DFT results

| formula | space group | case | theory | remark | formation energy per atom [eV per atom] | measured |
|---|---|---|---|---|---|---|
| W4MoN5 | Amm2 | - | DFT (r2SCAN) | - | -0.21 | - |
| scrutinyite-type SnO$_2$ | - | - | DFT (PBE) | - | -1.62 | SnO2 (P42/mnm): formation enthalpy = -577.6 kJ/mol (298 K) |
| GaAlPSb | R3m | - | DFT (PBE) | doubtful: it includes the strain energy of another functional's geometry | -0.23 | - |
| PbSnO$_2$ | Pmm2, No. 25 | 2D slab, number of layers: 1 | r²SCAN+rVV10 | doubtful: it includes the strain energy of another functional's geometry | -1.25 | - |